DFT results

Q: What does PBEsol ΔSCF on r²SCAN+rVV10 geometries give for a C atom (bonded to H and 2 C) of intact adsorbed Ir(acac)3 on clean Ir(111) (at a coverage of 0.63/nm²) (remark: its lab check passed, but had no case like this; a charge-transfer final state, so the main line may lie higher)?
A: The binding energy of the C 1s photoemission line (zero at the Fermi level, calibrated using one measured line) is 284.36 eV.

Task: estimate the RPBE ΔSCF on r²SCAN+rVV10 geometries result for a C atom (in C12H31MoN4, which has no bond to the surface; bonded to 3 H and N; C-N 1.48 Å; one of 3 alike) of reacted Mo(NtBu)2(NMe2)2 (turned into C12H31MoN4 (with H from the slab, with no bond to the surface)) on ruthenium (0001) bearing a complete H adlayer in the fcc positions (at a coverage of 0.63/nm²) (remark: its lab check passed, but had no case like this; other products may be lower; a charge-transfer final state, so the main line may lie higher).
Answer: binding energy of the C 1s photoemission line (zero at the Fermi level, calibrated using one measured line) 286.55 eV

Task: estimate the r²SCAN ΔSCF on r²SCAN+rVV10 geometries result for a C atom (in C6H16NSi; bonded to 3 H and C; C-C 1.53 Å) of reacted SiH3(NiPr2) (split into C6H16NSi (on Al and N) and H (on Al)) on clean AlN(10$\bar{1}$0) surface (at a coverage of 1.08/nm²) (remark: its lab check passed, but had no case like this; other products may be lower).
Answer: C 1s binding energy (referenced to the vacuum level of the adsorbate-free surface, calibrated to one measured line) 290.00 eV

Q: What does r²SCAN ΔSCF on r²SCAN+rVV10 geometries give for a C atom (in C2H5S; bonded to 2 H, C and S) of reacted EtSH (split into C2H5S (on Al) and H (on O)) on bare, unpassivated amorphous Al$_2$O$_3$ (at a coverage of 0.90/nm²) (remark: its lab check passed, but had no case like this; one small patch, and a learned potential made the glass; other products may be lower)?
A: The C 1s binding energy (referenced to the vacuum level of the adsorbate-free surface, calibrated to one measured line) is 290.34 eV.

Q: What does HSE06 ΔSCF on r²SCAN+rVV10 geometries give for a C atom (bonded to O and 2 C, and to O of the surface) of intact adsorbed hexafluoroacetylacetone (enol) on hydroxylated hexagonal La$_2$O$_3$(0001) surface at a coverage of 10.0 OH nm⁻² (at a coverage of 0.83/nm²) (remark: its lab check passed, but had no case like this; one of several forms of this termination; the surface is metastable, as it has a lower form; a bond of the surface opens; a little less sure, as it converged slowly)?
A: The C 1s binding energy (referenced to the vacuum level of the adsorbate-free surface, calibrated to one measured line) is 292.18 eV.

Q: What does PBEsol ΔSCF on r²SCAN+rVV10 geometries give for a C atom (in a molecule with no bond to the surface; bonded to H, O and 2 C) of intact adsorbed iPrOH on Si$_3$N$_4$ (amorphous, 4.3 NH$_2$ + 4.3 NH per nm²) (at a coverage of 0.86/nm²) (remark: its lab check passed, but had no case like this; one small patch, and a learned potential made the glass; the surface is metastable, as it has a lower form)?
A: The C 1s binding energy (referenced to the vacuum level of the adsorbate-free surface, calibrated to one measured line) is 290.78 eV.

Task: estimate the PBEsol ΔSCF on r²SCAN+rVV10 geometries result for a C atom (in C2H6In; bonded to 3 H and In; C-In 2.17 Å) of reacted InMe3 (split into C2H6In (on In and P) and CH3 (on P)) on clean InP(110) surface (at a coverage of 0.68/nm²) (remark: its lab check passed, but had no case like this; other products may be lower).
Answer: C 1s binding energy (referenced to the vacuum level of the adsorbate-free surface, calibrated to one measured line) 288.11 eV

Q: What does PBEsol ΔSCF on r²SCAN+rVV10 geometries give for a C atom (in CH2O; bonded to 2 H and O, and to Al of the surface) of the adsorbed product of the step OMe* → H2C=O* + H* (earlier: OMe is adsorbed alone) on clean Al(111) (at a coverage of 0.91/nm²) (remark: its lab check passed, but had no case like this; the product may have lower forms)?
A: The binding energy of the C 1s photoemission line (zero at the Fermi level, calibrated using one measured line) is 284.96 eV.

Q: What does PBEsol ΔSCF on r²SCAN+rVV10 geometries give for a C atom (in C2H5O; bonded to 2 H, O and C) of the adsorbed product of the step OH* + EtOH → OEt* + H2O on hydroxylated β-Ga2O3(010), with 5.8 terminal OH and 5.8 bridging OH per nm² (coverage 0.73 per nm²) (remark: its lab check passed, but had no case like this; the product may have lower forms)?
A: The C 1s binding energy (referenced to the vacuum level of the adsorbate-free surface, calibrated to one measured line) is 290.86 eV.

Q: What does r²SCAN ΔSCF on r²SCAN+rVV10 geometries give for a C atom (bonded to 3 H and C; one of 4 alike) of intact adsorbed Hf(OEt)4 on a-SiO$_2$ (4.1 Si-CH$_3$/nm²) (at a coverage of 0.34/nm²) (remark: its lab check passed, but had no case like this; one small patch, and a learned potential made the glass)?
A: The C 1s binding energy (referenced to the vacuum level of the adsorbate-free surface, calibrated to one measured line) is 289.41 eV.

Q: What does r²SCAN ΔSCF on r²SCAN+rVV10 geometries give for a C atom (bonded to 3 H and O; one of 4 alike) of intact adsorbed Hf(OMe)4 on a-Si$_2$N$_2$O with 1.7 NH$_2$/nm², 3.4 OH/nm² and 3.4 NH/nm² (at a coverage of 0.85/nm²) (remark: its lab check passed, but had no case like this; one small patch, and a learned potential made the glass; the surface is metastable, as it has a lower form)?
A: The C 1s binding energy (referenced to the vacuum level of the adsorbate-free surface, calibrated to one measured line) is 291.20 eV.

Q: What does HSE06 ΔSCF on r²SCAN+rVV10 geometries give for a C atom (bonded to 3 H and Ga; C-Ga 2.01 Å; one of 2 alike) of intact adsorbed GaMe3 on clean GaAs(110) surface (at a coverage of 0.74/nm²) (remark: its lab check passed, but had no case like this; at best metastable, as a reacted form is lower)?
A: The C 1s binding energy (referenced to the vacuum level of the adsorbate-free surface, calibrated to one measured line) is 288.12 eV.

Q: What does HSE06 ΔSCF on r²SCAN+rVV10 geometries give for a C atom (bonded to 3 H and N; C-N 1.43 Å) of intact adsorbed Ta(NMe2)5 on bare monoclinic-phase HfO$_2$ ($\bar{1}$11) substrate (at a coverage of 0.76/nm²) (remark: its lab check passed, but had no case like this; partly dissociated, with a bond stretched by over 18%)?
A: The C 1s binding energy (referenced to the vacuum level of the adsorbate-free surface, calibrated to one measured line) is 290.93 eV.

Q: What does r²SCAN ΔSCF on r²SCAN+rVV10 geometries give for a C atom (in C2H3O; bonded to O and C, and to O of the surface) of reacted acetic acid (split into C2H3O (on O and Pt) and OH (on Pt)) on Pt(111) with a quarter monolayer of O adsorbed at fcc hollows in a (2×2) pattern (at a coverage of 0.94/nm²) (remark: other products may be lower)?
A: The binding energy of the C 1s photoemission line (zero at the Fermi level, calibrated using one measured line) is 287.00 eV.

Task: estimate the r²SCAN ΔSCF on r²SCAN+rVV10 geometries result for a C atom (bonded to 3 H and C; one of 8 alike) of intact adsorbed Ti(OiPr)4 on clean Mo(110) (at a coverage of 0.65/nm²) (remark: its lab check passed, but had no case like this).
Answer: binding energy of the C 1s photoemission line (zero at the Fermi level, calibrated using one measured line) 285.23 eV

Task: estimate the PBEsol ΔSCF on r²SCAN+rVV10 geometries result for a C atom (in C5H7CuO2; bonded to O and 2 C; one of 2 alike) of the adsorbed product of the step Cu(acac)2 → Cu(acac)* + acac* on clean Rh(111) (at a coverage of 1.01/nm²) (remark: its lab check passed, but had no case like this; the product may have lower forms).
Answer: binding energy of the C 1s photoemission line (zero at the Fermi level, calibrated using one measured line) 285.93 eV

Q: What does HSE06 ΔSCF on r²SCAN+rVV10 geometries give for a C atom (bonded to O and 2 C; one of 2 alike) of intact adsorbed acetylacetone (enol) on hydroxylated (001) surface of anatase TiO$_2$ with 4.7 terminal OH groups per nm² (at a coverage of 0.78/nm²) (remark: the real surface's full reconstruction is left out; less sure, as electrons probably drifted into a level that the hole pulls down)?
A: The C 1s binding energy (referenced to the vacuum level of the adsorbate-free surface, calibrated to one measured line) is 293.31 eV.

Task: estimate the PBEsol ΔSCF on r²SCAN+rVV10 geometries result for a C atom (bonded to 2 H, N and C; one of 3 alike) of intact adsorbed Zr(NEtMe)4 on bare monoclinic-phase ZrO$_2$ ($\bar{1}$11) substrate (at a coverage of 0.75/nm²) (remark: its lab check passed, but had no case like this).
Answer: C 1s binding energy (referenced to the vacuum level of the adsorbate-free surface, calibrated to one measured line) 290.31 eV

Q: What does HSE06 ΔSCF on r²SCAN+rVV10 geometries give for a C atom (in C4F5; bonded to 2 F and C; C-F 1.30 to 1.31 Å, C-C 1.34 Å) of reacted hexafluorobutadiene (split into C4F5 (on Si) and F (on Si)) on Si(100)-(2×1), with one F on each dimer atom (coverage 0.85 per nm²) (remark: its lab check passed, but had no case like this; other products may be lower; less sure, as electrons probably drifted into a level that the hole pulls down)?
A: The C 1s binding energy (referenced to the vacuum level of the adsorbate-free surface, calibrated to one measured line) is 295.43 eV.

Q: What does HSE06 ΔSCF on r²SCAN+rVV10 geometries give for a C atom (in C2H6Al; bonded to 3 H and Al; one of 2 alike) of the adsorbed product of the step O-H* + AlMe3 → O-AlMe2* + CH4 on (OH + H)/Ge(100)-(2×1) (one pair per dimer, all OH on one side of the row) (at a coverage of 0.78/nm²) (remark: its lab check passed, but had no case like this; the product may have lower forms)?
A: The C 1s binding energy (referenced to the vacuum level of the adsorbate-free surface, calibrated to one measured line) is 287.76 eV.

Q: What does r²SCAN ΔSCF on r²SCAN+rVV10 geometries give for a C atom (bonded to 3 H and C; one of 6 alike) of intact adsorbed W(NtBu)2(NMe2)2 on clean Cu(111) (at a coverage of 0.67/nm²) (remark: its lab check passed, but had no case like this; the hole is probably overscreened in this small cell; a charge-transfer final state, so the main line may lie higher)?
A: The binding energy of the C 1s photoemission line (zero at the Fermi level, calibrated using one measured line) is 285.21 eV.

Q: What does r²SCAN ΔSCF on r²SCAN+rVV10 geometries give for a C atom (bonded to H, C and N; one of 2 alike) of intact adsorbed 1,3-dimethylimidazol-2-ylidene on bare Co(0001) (coverage 1.19 per nm²) (remark: its lab check passed, but had no case like this; the hole is probably overscreened in this small cell; a charge-transfer final state, so the main line may lie higher)?
A: The binding energy of the C 1s photoemission line (zero at the Fermi level, calibrated using one measured line) is 285.96 eV.

Task: estimate the r²SCAN ΔSCF on r²SCAN+rVV10 geometries result for a C atom (in C4H10AlO; bonded to 3 H and Al) of the adsorbed product of the step N-H* + AlMe2(OiPr) → N-AlMe(OiPr)* + CH4 on fully NH-covered TiN(111), with NH on the N sites that continue the bulk lattice (at a coverage of 1.08/nm²) (remark: its lab check passed, but had no case like this; an idealized termination; the product may have lower forms; the hole is probably overscreened in this small cell).
Answer: binding energy of the C 1s photoemission line (zero at the Fermi level, calibrated using one measured line) 284.26 eV

Task: estimate the r²SCAN ΔSCF on r²SCAN+rVV10 geometries result for a C atom (in C4H12NSi; bonded to 3 H and Si) of reacted SiMe2(NMe2)2 (split into C4H12NSi (on Ta), C2H5N (on Ta) and H (on Ta)) on clean Ta(110) (at a coverage of 0.81/nm²) (remark: its lab check passed, but had no case like this; other products may be lower).
Answer: binding energy of the C 1s photoemission line (zero at the Fermi level, calibrated using one measured line) 284.18 eV

Q: What does r²SCAN ΔSCF on r²SCAN+rVV10 geometries give for a C atom (in C2H5Zn; bonded to 3 H and C, and to Cu of the surface) of reacted ZnEt2 (split into C2H5Zn (on Cu and O) and C2H5O (with O from the slab, with no bond to the surface)) on bare Cu2O(111) (coverage 0.81 per nm²) (remark: its lab check passed, but had no case like this; another termination may be more stable; the surface is metastable, as it has a lower form; includes a rearrangement of the slab; other products may be lower)?
A: The C 1s binding energy (referenced to the vacuum level of the adsorbate-free surface, calibrated to one measured line) is 290.24 eV.

Q: What does PBEsol ΔSCF on r²SCAN+rVV10 geometries give for a C atom (bonded to 2 C and N) of intact adsorbed aniline on a-Ta$_2$O$_5$ with OH coverage of 4.7 nm⁻² (at a coverage of 0.79/nm²) (remark: its lab check passed, but had no case like this; one small patch, and a learned potential made the glass; the surface is metastable, as it has a lower form)?
A: The C 1s binding energy (referenced to the vacuum level of the adsorbate-free surface, calibrated to one measured line) is 290.72 eV.

Q: What does HSE06 ΔSCF on r²SCAN+rVV10 geometries give for a C atom (in C2H5Zn; bonded to 3 H and C) of reacted ZnEt2 (split into C2H5Zn (on O) and C2H5 (on Zn)) on hydroxylated wurtzite ZnO(0001), with 5.6 bridging OH per nm² (coverage 0.92 per nm²) (remark: its lab check passed, but had no case like this; the slab has an unscreened polarization field; the slab's own field lowers the top's lines by roughly 0.2 eV against the substrate's; other products may be lower)?
A: The C 1s binding energy (referenced to the vacuum level of the adsorbate-free surface, calibrated to one measured line) is 288.05 eV.

Task: estimate the r²SCAN ΔSCF on r²SCAN+rVV10 geometries result for a surface C atom (bonded to 3 C, and to Si of the adsorbate; 0.1 Å above the adsorbate-free surface's top heavy atom) beside reacted SiH4 (split into SiH3 (on C) and H (on C)) on bare diamond(100) with an (2×1) reconstruction of symmetric dimers (at a coverage of 0.99/nm²) (remark: its lab check passed, but had no case like this; other products may be lower).
Answer: C 1s binding energy (referenced to the vacuum level of the adsorbate-free surface, calibrated to one measured line) 290.13 eV, carbon 1s core-electron binding energy shift (ΔCEBE) from the same level in the substrate -0.82 eV, initial-state contribution to the substrate-referenced carbon 1s binding-energy shift -0.71 eV and final-state (screening) contribution to the C 1s binding energy shift from the substrate line -0.11 eV

Task: estimate the RPBE ΔSCF on r²SCAN+rVV10 geometries result for a C atom (bonded to H, O and 2 C) of intact adsorbed AlMe2(OiPr) on clean W(110) (at a coverage of 0.88/nm²) (remark: its lab check passed, but had no case like this; at best metastable, as a reacted form is lower).
Answer: binding energy of the C 1s photoemission line (zero at the Fermi level, calibrated using one measured line) 286.20 eV